DFT results

| Compound | Symmetry | Case | Method | Remark | Result |
|---|---|---|---|---|---|
| YAu₄Zn₃ | R3̄m | - | DFT-r2SCAN | - | density of states within about 0.2 eV of the Fermi level 0.367 states/eV per atom |
| Ti2GeN | R-3m | (11-20) surface, 6.0 Å film | r2SCAN+SOC | - | density of states within about 0.2 eV of the Fermi level 0.610 states/eV per atom |
| CrAl₁₂ | - | (001) thin film, approx. thickness 8 Å, Ga instead of the outermost Al | DFT-r2SCAN | doubtful | density of states within about 0.2 eV of the Fermi level 0.386 states/eV per atom; largest spin moment on one atom 2.409 μB |
| scandium antimonide (ScSb) | P6₃/mmc | (112̄0) surface plane, 6.1 Å thick | DFT-PBEsol | doubtful | density of states within about 0.2 eV of the Fermi level 0.556 states/eV per atom |
| YZrZn₂ | P4/mmm | (110) surface plane, 4.8 Å thick | DFT-HSE06 | - | density of states within about 0.2 eV of the Fermi level 0.953 states/eV per atom |
| Fe₃Co₂Pt | P3̄m1 | (101̄0) surface plane, 14.0 Å thick | WC | - | density of states within about 0.2 eV of the Fermi level 0.844 states/eV per atom; spin polarisation near the Fermi level -56.46 %; largest spin moment on one atom 2.851 μB |
| CaYSeS | R3m | - | DFT-HSE06 | - | density of states within about 0.2 eV of the Fermi level 0.308 states/eV per atom; mean Fermi velocity 7.017 10⁵ m/s |
| NbNiSi | P4/nmm | (100) surface plane, 3.5 Å thick | DFT-HSE06 | - | density of states within about 0.2 eV of the Fermi level 0.502 states/eV per atom |
| BaNiGe | Cmce | (001) surface, 15.4 Å film | DFT-r2SCAN | - | density of states within about 0.2 eV of the Fermi level 0.830 states/eV per atom |
| Ca2Pd2Ag | Immm | - | r2SCAN+SOC | - | density of states within about 0.2 eV of the Fermi level 0.306 states/eV per atom |
| Hf₄TiC₂N₃ | Immm | - | DFT-r2SCAN | - | density of states within about 0.2 eV of the Fermi level 0.310 states/eV per atom |
| Sc₅Co₄Sn | P4/mmm | (110) surface plane, 6.5 Å thick | HSE12s | - | density of states within about 0.2 eV of the Fermi level 0.490 states/eV per atom |
| Ti₄CSb₂ | - | (001) thin film, with a thickness of about 14 Å, orientation given in the ordered crystal's own axes | DFT-HSE06 | - | density of states within about 0.2 eV of the Fermi level 0.532 states/eV per atom |
| Ru2Co3 | C2/m | (100) surface, 10.9 Å film | DFT-r2SCAN | - | density of states within about 0.2 eV of the Fermi level 1.067 states/eV per atom; spin polarisation near the Fermi level -12.79 %; largest spin moment on one atom 2.095 μB |
| Ca2Pd6Si | R-3m | (0001) surface, 15.1 Å film | DFT-PBEsol | - | density of states within about 0.2 eV of the Fermi level 0.338 states/eV per atom |
| WTi₂VC₄ | - | (112̄0) thin film, approx. thickness 8 Å, Ta instead of the outermost Ti | DFT-PBEsol | - | density of states within about 0.2 eV of the Fermi level 0.498 states/eV per atom |
| Hf₂ZrCN₂ | Immm | - | r2SCAN+SOC | - | density of states within about 0.2 eV of the Fermi level 0.261 states/eV per atom |
| Au₂Al | - | (110) thin film, approx. thickness 8 Å, In instead of the outermost Al | HSEsol | - | density of states within about 0.2 eV of the Fermi level 0.301 states/eV per atom |
| Ta2W4Mo | Cm | (010) surface, 4.5 Å film | DFT-r2SCAN | - | density of states within about 0.2 eV of the Fermi level 1.001 states/eV per atom |
| Ti3Fe2Al | P4/mmm | - | DFT-HSE06 | - | density of states within about 0.2 eV of the Fermi level 0.329 states/eV per atom |
| AgMnSe₂ | R3m | (112̄0) surface plane, 5.5 Å thick | DFT-r2SCAN | not the ground state | density of states within about 0.2 eV of the Fermi level 0.271 states/eV per atom; spin polarisation near the Fermi level 100 %; largest spin moment on one atom 4.205 μB |
| SrGaBi | Pnma | (110) surface plane, 8.4 Å thick | vdW-DF3-opt1 | - | density of states within about 0.2 eV of the Fermi level 0.223 states/eV per atom |
| BaMg3 | Fm-3m | (110) surface, 16.5 Å film | DFT-HSE06 | - | density of states within about 0.2 eV of the Fermi level 0.634 states/eV per atom |
| CoPtSi | F4̄3m | (110) surface plane, 3.9 Å thick | DFT-PBEsol | - | density of states within about 0.2 eV of the Fermi level 1.073 states/eV per atom; spin polarisation near the Fermi level -56.28 %; largest spin moment on one atom 1.214 μB |
| WCo₅Pt₆ | Cmmm | (010) surface plane, 17.0 Å thick | DFT-PBEsol | - | density of states within about 0.2 eV of the Fermi level 1.151 states/eV per atom; spin polarisation near the Fermi level -61.32 %; largest spin moment on one atom 1.896 μB |
| Ti₂TaW₂Mo₄ | C2/m | (100) surface plane, 6.4 Å thick | DFT-r2SCAN | - | density of states within about 0.2 eV of the Fermi level 0.884 states/eV per atom |
| NiAlGe | F4̄3m | - | DFT-PBEsol | - | density of states within about 0.2 eV of the Fermi level 0.342 states/eV per atom; mean Fermi velocity 8.937 10⁵ m/s |
| B2 SmTl | - | (110) surface plane, 8.2 Å thick | DFT-PBEsol | - | density of states within about 0.2 eV of the Fermi level 5.294 states/eV per atom; spin polarisation near the Fermi level 86.99 %; largest spin moment on one atom 5.781 μB |
| Ni₄InSn₆ | I4̄2m | (001) surface plane, 14.1 Å thick | DFT-r2SCAN | - | density of states within about 0.2 eV of the Fermi level 0.438 states/eV per atom |
| HgP₂ | P6₃/mmc | (112̄0) surface plane, 9.9 Å thick | TM | doubtful | density of states within about 0.2 eV of the Fermi level 0.266 states/eV per atom |
| MnP-type platinum monogermanide | - | (110) surface plane, 7.8 Å thick | DFT-r2SCAN | - | density of states within about 0.2 eV of the Fermi level 0.381 states/eV per atom |
| HfTi3Ga2 | Pmc21 | (110) surface, 9.5 Å film | HSE03 | - | density of states within about 0.2 eV of the Fermi level 0.765 states/eV per atom |